Computed values

With PET-OMat-S (machine-learned potential), we obtain for ScCoO3 perovskite (at 3 GPa) an enthalpy relative to the P4mm phase of -334.2 meV per atom.